Computed values

bare cubic TaN(100), distorted, N atom (bonded to 2 C and Zr) of intact adsorbed Zr(NEtMe)4, coverage 0.65 per nm²; RPBE ΔSCF on r2SCAN+rVV10 geometries (remark: not checked against measurements; the thin slab distorts; the surface is metastable, as it has a lower form; the slab is probably too thin, so it may be 0.4 eV off; the hole is probably overscreened in this small cell; a charge-transfer final state, so the main line may lie higher); core-level N 1s binding-energy shift (relative to N bonded to 2 C and Zr in gaseous Zr(NEtMe)4, after adding the adsorbate-free surface's work function) -0.69 eV
Si(100)-(2×1), with one F on each dimer atom, N atom (bonded to 2 C and Hf; N-C 1.45 Å, N-Hf 2.06 Å) of intact adsorbed HfCp(NMe2)3, coverage 0.85 per nm²; HSE06 ΔSCF on r2SCAN+rVV10 geometries (remark: not checked against measurements; partly dissociated, with a bond stretched by over 18%; at best metastable, as a reacted form is lower); core-level N 1s binding-energy shift relative to N bonded to 2 C and Hf in gaseous HfCp(NMe2)3, a mean over 3 such atoms 0.62 eV
hydroxylated monoclinic ZrO2(-111), with 4.5 bridging OH per nm², N atom (bonded to H, N and C; donating an H bond to O) of intact adsorbed benzotriazole, coverage 0.75 per nm²; PBEsol ΔSCF on r2SCAN+rVV10 geometries (remark: not checked against measurements; at best metastable, as a reacted form is lower; a bond of the surface opens); core-level N 1s binding-energy shift (relative to N bonded to H, C and N in gaseous benzotriazole) -1.54 eV
Ir(111)-(2×2) with 0.25 ML of O in fcc sites, N atom (bonded to 2 C and Si; one of 2 alike) of intact adsorbed SiH2(NMe2)2, adsorbed at a surface density of 0.98 × 10¹⁴ per cm²; r2SCAN ΔSCF on r2SCAN+rVV10 geometries (remark: not checked against measurements; at best metastable, as a reacted form is lower); core-level N 1s binding-energy shift (relative to N bonded to 2 C and Si in gaseous SiH2(NMe2)2, after adding the adsorbate-free surface's work function) 0.19 eV; initial-state part of the N 1s shift (relative to N bonded to 2 C and Si in gaseous SiH2(NMe2)2, after adding the adsorbate-free surface's work function) 2.15 eV; final-state (screening) part of the N 1s shift (relative to N bonded to 2 C and Si in gaseous SiH2(NMe2)2, after adding the adsorbate-free surface's work function) -1.96 eV
clean (100) surface of TiN, N atom (in C6H18N3Sn; bonded to 2 C and Sn, and to Ti of the surface; one of 3 alike) of the adsorbed product of the step Sn(NMe2)4 → Sn(NMe2)3* + NMe2*, adsorbed at a surface density of 0.86 × 10¹⁴ per cm²; RPBE ΔSCF on r2SCAN+rVV10 geometries (remark: not checked against measurements; the product may have lower forms; the hole is probably overscreened in this small cell); N 1s BE shift vs. N bonded to 2 C and Sn in Sn(NMe2)4(g) (WF of adsorbate-free surface added) -1.60 eV
InGaZnO<sub>4</sub> (amorphous, bare surface), N atom (in C4H12HfN2; bonded to 2 C and Hf, and to Zn of the surface) of the adsorbed product of the step Hf(NMe2)3* → Hf(NMe2)2* + NMe2* (earlier: Hf(NMe2)4 dissociates at its bond to NMe2), adsorbed at a surface density of 0.86 × 10¹⁴ per cm²; PBEsol ΔSCF on r2SCAN+rVV10 geometries (remark: not checked against measurements; one small patch, and a learned potential made the glass; the product may have lower forms); N 1s core-level shift with respect to N bound to 2 C and Hf in gas-phase Hf(NMe2)4 1.05 eV
Al<sub>2</sub>O<sub>3</sub> film on the GaN(0001) substrate, N atom (bonded to 4 Ga at 1.90 to 1.95 Å; 3.2 Å from the defect's centre; 1.7 Å into the GaN from the interface at the Ga face (0001) of GaN) at an N vacancy with added O (charge +1; 1.5 Å into the GaN from the interface at the Ga face (0001) of GaN) in a stack; HSE06 ΔSCF (remark: atoms' shifts narrowly missed their lab check; one small model of the interface; the glass has partly ordered); N 1s binding energy shift referenced to the average in the interior of defect-free GaN 0.45 eV
Si<sub>3</sub>N<sub>4</sub>/Si(001) interface, N atom (bonded to 1 H at 1.01 Å and 2 Si at 1.72 to 1.73 Å; bonded to the added H; 0.4 Å into the amorphous Si3N4 from the interface) at interstitial H (charge 0; spin moment 1 μB; 0.3 Å into the Si from the interface) in a stack; PBEsol ΔSCF on HSE06 geometries (remark: atoms' shifts narrowly missed their lab check; one small model of the interface; the mean of any spin-split line; the H stays a proton, with its electrons on the stack's own atoms); N 1s binding energy shift relative to the average inside the defect-free amorphous Si<sub>3</sub>N<sub>4</sub> -0.21 eV
bare Ge(100), with buckled dimers (p(2×2)), N atom (in C8H24N4Ta; bonded to 2 C and Ta; N-C 1.44 to 1.46 Å, N-Ta 2.00 Å; one of 3 alike) of reacted Ta(NMe2)5 (split into C8H24N4Ta (on Ge) and C2H6N (on Ge)), coverage 0.78 per nm²; PBEsol ΔSCF on r2SCAN+rVV10 geometries (remark: not checked against measurements; other products may be lower); shift of the N 1s binding energy relative to N bonded to 2 C and Ta in gaseous Ta(NMe2)5, mean over 5 alike atoms 0.11 eV
hydroxylated α-Al<sub>2</sub>O<sub>3</sub>(0001) (15.3 bridging OH/nm²), N atom (in a molecule with no bond to the surface; bonded to 2 C and Si; one of 2 alike) of intact adsorbed SiH2(NEt2)2, adsorbed at a surface density of 0.73 × 10¹⁴ per cm²; PBEsol ΔSCF on r2SCAN+rVV10 geometries (remark: not checked against measurements); N 1s XPS binding-energy shift relative to N bonded to 2 C and Si in gaseous bis(diethylamino)silane (BDEAS) -0.90 eV
amorphous SiO2 with 4.1 OH per nm², N atom (in C11H24N3Zr; bonded to 2 C and Zr; N-C 1.44 to 1.45 Å, N-Zr 2.04 Å) of reacted ZrCp(NMe2)3 (turned into C11H24N3Zr (with H from the slab, on O)), coverage 0.69 per nm²; r2SCAN ΔSCF on r2SCAN+rVV10 geometries (remark: not checked against measurements; one small patch, and a learned potential made the glass; the surface is metastable, as it has a lower form; other products may be lower); ΔBE N 1s vs. isolated ZrCp(NMe2)3 molecule (N bonded to 2 C and Zr, 3-atom average) 0.19 eV; initial-state part of the N 1s shift (relative to N bonded to 2 C and Zr in gaseous ZrCp(NMe2)3, a mean over 3 such atoms) 0.71 eV; final-state (screening) part of the N 1s shift (relative to N bonded to 2 C and Zr in gaseous ZrCp(NMe2)3, a mean over 3 such atoms) -0.52 eV
TiN(111)/orthorhombic Hf<sub>0.5</sub>Zr<sub>0.5</sub>O<sub>2</sub>/TiN(111) stack with 5.6 additional O atoms per nm², N atom (bonded to 6 Ti at 2.05 to 2.14 Å; 3.0 Å from the defect's centre; 1.1 Å into the electrode from the electrode's outer plane that the polarization points towards) at C on N's site (1.1 Å into the electrode from the electrode's outer plane that the polarization points towards) in a stack; LAK ΔSCF on r2SCAN geometries (remark: atoms' shifts narrowly missed their lab check; one small model of the interface; the oxide has a head-to-head domain wall); N 1s BE shift vs. the same atom without the defect -0.12 eV
clean (10-10) surface of GaN, N atom (bonded to 2 C and Si, and to Ga of the surface) of intact adsorbed SiH3(NiPr2), adsorbed at a surface density of 1.01 × 10¹⁴ per cm²; PBEsol ΔSCF on r2SCAN+rVV10 geometries (remark: not checked against measurements; at best metastable, as a reacted form is lower); N 1s XPS chemical shift vs. the N atom bonded to 2 C and Si in the free SiH<sub>3</sub>(NiPr<sub>2</sub>) molecule 0.86 eV
β-trisilicon tetranitride in P6<sub>3</sub>/m, defect pair of a Ge-for-Si substitution and a missing N atom, charge +3, on the N site with 3 Si at 1.73 Å, atom: N with 1 Ge at 1.75 Å and 2 Si at 1.76 Å, 1.8 Å from the defect; HSE06 ΔSCF on r2SCAN geometries (remark: such values missed their lab check); ΔE<sub>B</sub>(N 1s) relative to the same site in the perfect lattice 2.19 eV; N 1s XPS chemical shift vs. the mean of all nitrogen sites in the defect-free crystal 2.29 eV
h-BN in P63/mmc, Be on B's site next to a vacancy of N, at the measured lattice, charge -2, atom: N with 2 B at 1.40 to 1.41 Å and 1 Be at 1.60 Å, 1.6 Å from the defect; r2SCAN ΔSCF (remark: such values missed their lab check); N 1s core-level shift relative to the perfect crystal -3.28 eV; initial-state N 1s binding-energy shift with respect to the pristine crystal -3.14 eV; final-state contribution to the N 1s core-level shift relative to the perfect crystal -0.14 eV
clean (110) surface of GaAs, N atom (bonded to 2 C and Ta; one of 4 alike) of intact adsorbed Ta(NMe2)5, adsorbed at a surface density of 0.74 × 10¹⁴ per cm²; r2SCAN ΔSCF on r2SCAN+rVV10 geometries (remark: not checked against measurements); shift of the N 1s binding energy relative to N bonded to 2 C and Ta in gaseous Ta(NMe2)5, mean over 5 alike atoms -0.03 eV; N 1s ΔE<sub>i</sub>, initial-state part, relative to N bonded to 2 C and Ta in gaseous Ta(NMe2)5, averaged over 5 such atoms 1.33 eV; ΔE<sub>FS</sub>, final-state part of the N 1s CLS referenced to N bound to 2 C and Ta in gaseous Ta(N(CH3)2)5, mean of 5 such atoms -1.36 eV
hydroxylated MgO(111) (13.1 bridging OH/nm²), N atom (bonded to 2 C and Hf; accepting an H bond from O; one of 3 alike) of intact adsorbed Hf(NMe2)4, adsorbed at a surface density of 1.09 × 10¹⁴ per cm²; PBEsol ΔSCF on r2SCAN+rVV10 geometries (remark: not checked against measurements); N 1s core-level shift with respect to N bound to 2 C and Hf in gas-phase Hf(NMe2)4 -1.84 eV
(001)-oriented monoclinic HfO<sub>2</sub> after surface hydroxylation (7.6 × 10¹⁴ OH/cm² in bridging sites), N atom (in C12H29N3Ta; bonded to 2 C and Ta) of the adsorbed product of the step O-H* + Ta(NtBu)(NEt2)3 → O-Ta(NtBu)(NEt2)2* + HNEt2, adsorbed at a surface density of 0.95 × 10¹⁴ per cm²; HSE06 ΔSCF on r2SCAN+rVV10 geometries (remark: not checked against measurements; the product may have lower forms); ΔE<sub>B</sub>(N 1s) w.r.t. N bonded to 2 C and Ta in gas-phase Ta(NtBu)(NEt2)3 -0.27 eV
polar-oriented GaN with Si<sub>3</sub>N<sub>4</sub> overlayers, N atom (bonded to 3 Si at 1.75 to 1.86 Å; 3.3 Å from the defect's centre; 2.8 Å into the amorphous Si3N4 from the interface at the N face (000-1) of GaN) at interstitial H (charge +1; 0.2 Å into the amorphous Si3N4 from the interface at the N face (000-1) of GaN) in a stack; PBEsol ΔSCF on HSE06 geometries (remark: atoms' shifts narrowly missed their lab check; one small model of the interface; includes this model's interface dipole); N 1s binding energy shift referenced to the average in the interior of defect-free GaN 0.84 eV; initial-state part of ΔE<sub>B</sub>(N 1s) w.r.t. the mean E<sub>B</sub> of interior sites in GaN with the defect absent 0.25 eV; final-state shift ΔE<sub>fin</sub>(N 1s) relative to the defect-free GaN interior mean 0.59 eV
epitaxial Al<sub>0.25</sub>Ga<sub>0.75</sub>N constrained to the in-plane lattice of its GaN(0001) substrate, N atom (bonded to 1 Al at 1.87 Å and 3 Ga at 1.93 to 1.99 Å; 3.3 Å from the defect's centre; 1.1 Å into the Al0.25Ga0.75N from the interface at the Ga face (0001) of GaN) at an N vacancy (charge -1; 1.6 Å into the GaN from the interface at the Ga face (0001) of GaN) in a stack; r2SCAN ΔSCF on HSE06 geometries (remark: atoms' shifts narrowly missed their lab check; one small model of the interface; the alloy is an ordered stand-in); N 1s BE shift vs. the same atom without the defect -0.72 eV
HfO2 on GaN(0001), N atom (bonded to 4 Ga at 1.91 to 2.00 Å; 2.0 Å from the defect's centre; 1.5 Å into the GaN from the interface at the Ga face (0001) of GaN) at a Ga dangling bond (backed by three N) (charge 0; spin moment 1 μB; 0.7 Å into the GaN from the interface at the Ga face (0001) of GaN) in a stack; HSE06 ΔSCF (remark: atoms' shifts narrowly missed their lab check; one small model of the interface; the mean of any spin-split line); N 1s BE shift vs. the same atom without the defect -0.09 eV
wurtzite AlN in P63mc, Li on Al's site next to Y on Al's site, charge -2, atom: N with 2 Al at 1.78 Å, 1 Li at 2.03 Å and 1 Y at 2.08 Å, 2.0 Å from the defect; PBEsol ΔSCF on r2SCAN geometries (remark: such values missed their lab check); N 1s core-level shift relative to the perfect crystal -2.50 eV
SiO2 on Si3N4, N atom (bonded to 3 Si at 1.73 to 1.85 Å; 2.6 Å from the defect's centre; 1.1 Å into the amorphous Si3N4 from the interface) at an O vacancy (charge 0; 0.4 Å into the amorphous SiO2 from the interface) in a stack; r2SCAN ΔSCF on HSE06 geometries (remark: atoms' shifts narrowly missed their lab check; one small model of the interface); N 1s BE shift vs. the same atom without the defect -0.04 eV
adsorbate-free Cu(111), N atom (bonded to H, C and Si, and to Cu of the surface) of intact adsorbed SiH2(NHtBu)2, adsorbed at a surface density of 0.67 × 10¹⁴ per cm²; r2SCAN ΔSCF on r2SCAN+rVV10 geometries (remark: not checked against measurements); core-level N 1s binding-energy shift (relative to N bonded to H, C and Si in gaseous SiH2(NHtBu)2, after adding the adsorbate-free surface's work function) -0.16 eV; initial-state part of the N 1s shift (relative to N bonded to H, C and Si in gaseous SiH2(NHtBu)2, after adding the adsorbate-free surface's work function) 2.39 eV; final-state (screening) part of the N 1s shift (relative to N bonded to H, C and Si in gaseous SiH2(NHtBu)2, after adding the adsorbate-free surface's work function) -2.55 eV
HfZrO4 in Pc, N on O's site next to Y on Zr's site, polar orthorhombic phase, Hf and Zr in alternate (001) planes, charge +2, on the O site with 2 Hf at 2.04 to 2.13 Å and 1 Zr at 2.17 Å, atom: N with 2 O at 1.47 to 1.48 Å and 2 Hf at 2.11 to 2.27 Å, part of the defect; r2SCAN ΔSCF (remark: such values missed their lab check); N 1s binding energy minus that of nitrogen substituting for oxygen in charge state -1 6.21 eV; initial-state term of ΔE<sub>B</sub>(N 1s) (reference: N on the O site, defect charge -1) 5.55 eV; final-state contribution to the N 1s core-level shift relative to N on the O site in charge state -1 0.66 eV
hydroxylated β-Ga2O3(010), with 5.8 terminal OH and 5.8 bridging OH per nm², N atom (in H3N2; bonded to H and N, and to Ga of the surface; accepting an H bond from O) of the adsorbed product of the step OH* + N2H4 → NHNH2* + H2O, coverage 0.73 per nm²; r2SCAN ΔSCF on r2SCAN+rVV10 geometries (remark: not checked against measurements; the product may have lower forms); ΔBE(N 1s) vs. N bonded to 2 H and N in N<sub>2</sub>H<sub>4</sub>(g) -2.31 eV; N 1s BE shift due to initial-state effects (ref. N bound to 2 H and N in N<sub>2</sub>H<sub>4</sub> vapour) 0.09 eV; ΔBE_final-state(N 1s) vs. N bonded to 2 H and N in N<sub>2</sub>H<sub>4</sub>(g) -2.40 eV
gallium monophosphide, defect pair of a N-for-P substitution and a missing P atom, charge -1, atom: N with 4 Ga at 2.02 to 2.08 Å, part of the defect; r2SCAN ΔSCF (remark: such values missed their lab check; one k-point can split like atoms by about 0.3 eV); N 1s binding energy minus that of nitrogen substituting for phosphorus in charge state 0 -0.53 eV; initial-state term of ΔE<sub>B</sub>(N 1s) (reference: N on the P site, defect charge 0) -0.47 eV; final-state contribution to the N 1s core-level shift relative to N on the P site in charge state 0 -0.06 eV
monoclinic HfO2(010) between TiN(001) electrodes with 7.5 more O per nm², N atom (bonded to 6 Ti at 2.09 to 2.24 Å; 2.9 Å from the defect's centre; 4.4 Å into the electrode from the electrode's other outer plane) at O on N's site (4.4 Å into the electrode from the electrode's outer plane) in a stack; r2SCAN ΔSCF (remark: atoms' shifts narrowly missed their lab check; one small model of the interface); N 1s BE shift vs. the same atom without the defect -0.12 eV
adsorbate-free Pd(111), N atom (in NH2; bonded to 2 H, and to 2 Pd of the surface; one of 2 alike) of the adsorbed product of the step N2H4 → NH2* + NH2* (N2H4 dissociates at its N-N bond), adsorbed at a surface density of 0.95 × 10¹⁴ per cm²; r2SCAN ΔSCF on r2SCAN+rVV10 geometries (remark: not checked against measurements; the product may have lower forms); N 1s binding energy shift with respect to N bound to 2 H and another N in gaseous N<sub>2</sub>H<sub>4</sub> (adsorbate-free surface's work function added) -2.91 eV; N 1s core-level shift in the initial-state approximation (referenced to N bonded to 2 H and N in gas-phase N<sub>2</sub>H<sub>4</sub>, with the pre-adsorption work function added) 1.76 eV; final-state part of ΔBE(N 1s) vs. N bonded to 2 H and N in N<sub>2</sub>H<sub>4</sub>(g) (work function Φ of the adsorbate-free surface added) -4.67 eV
adsorbate-free W(110), N atom (bonded to 2 C and Si, and to W of the surface) of intact adsorbed SiMe3(NEt2), adsorbed at a surface density of 0.88 × 10¹⁴ per cm²; PBEsol ΔSCF on r2SCAN+rVV10 geometries (remark: not checked against measurements); core-level N 1s binding-energy shift (relative to N bonded to 2 C and Si in gaseous SiMe3(NEt2), after adding the adsorbate-free surface's work function) 0.79 eV
a-ZrO<sub>2</sub> between two TiN(001) contacts (5.2 extra O/nm²), N atom (bonded to 6 Ti at 2.12 to 2.27 Å; 2.9 Å from the defect's centre; 2.2 Å into the electrode from the electrode's outer plane) at O on N's site (in the electrode's outer plane) in a stack; r2SCAN ΔSCF (remark: atoms' shifts narrowly missed their lab check; one small model of the interface); N 1s BE shift vs. the same atom without the defect 0.07 eV
clean (110) surface of InP, N atom (bonded to 2 C and Si, and to In of the surface) of intact adsorbed SiMe2(NMe2)2, adsorbed at a surface density of 0.68 × 10¹⁴ per cm²; HSE06 ΔSCF on r2SCAN+rVV10 geometries (remark: not checked against measurements); N 1s binding energy shift relative to N bonded to 2 C and one Si in gas-phase SiMe2(NMe2)2 0.42 eV